When thermal Ru ALD (Ru(dmpd)2 + N₂H₄) on Ru(0001) (doses: 10 Pa for 2 s then 100 Pa for 10 s, with 5 s purges, dmpd: 2,4-dimethylpentadienyl) is calculated with a mean-field microkinetic model on RPBE//rev-vdW-DF2 (worse than guessing on published processes) (remark: this model missed its lab check; the model has no sink for the precursor's carbon, so any that stays limits growth; no growth of Ru; that may be false, as this functional puts deposition too far uphill), the net growth per cycle of ruthenium at a deposition temperature of 100 °C is 0.00 atoms/nm², the net growth per cycle of ruthenium at a deposition temperature of 200 °C is 0.00 atoms/nm², the net growth per cycle of ruthenium at a deposition temperature of 300 °C is 0.00 atoms/nm² and the net growth per cycle of ruthenium at a deposition temperature of 400 °C is 0.00 atoms/nm².